Calculated properties

With HSE06, we obtain for the point defect Au_i in c-Si (charge 0, spin 1/2, about Td symmetry, nucleus: Si with 4 Si at 2.34 to 2.35 Å, 4.83 Å from the atom with the most spin, mean of 4 alike) (remark: this charge is never the stable one; probably depends on the cell's size; the isotropic part lacks core polarization) a ²⁹Si Fermi contact term of -69.9 MHz and a silicon-29 dipolar hyperfine coupling constant (A∥ − A_iso)/2 of -3.74 MHz.